{"compound": "Ce2Pt9Al16", "space_group": "Immm", "method": "DFT (r2SCAN)", "Ce-5d N(EF) per eV per Ce atom": 0.50, "Ce-4f N(EF) per eV per Ce atom": 1.26, "Pt-5d N(EF) per eV per Pt atom": 0.14, "Al-3p N(EF) per eV per Al atom": 0.22}
{"compound": "K2IrOs3O12", "space_group": "C2", "method": "DFT (r2SCAN)", "Ir-5d N(EF) per eV per Ir atom": 0.92, "Os-5d N(EF) per eV per Os atom": 0.69, "O-2p N(EF) per eV per O atom": 0.23}